DFT results

LAK on r2SCAN geometries gives a Zn atom (bonded to 4 O and 1 H; to 5 O without the defect; 1.80 Å from the defect) at an O vacancy holding two H (charge 0; as two H on metals; the missing O was bonded to 2 In, 1 Ga and 1 Zn; nearest metals Ga at 2.1 Å, In at 2.2 Å, Zn at 2.3 Å, In at 2.5 Å and Zn at 3.2 Å) in InGaZnO<sub>4</sub> in the amorphous phase (remark: such values missed their lab check; a learned potential made the glass; the sign means little, as η is near 1) a quadrupole coupling C_Q of ⁶⁷Zn of -19.4 MHz.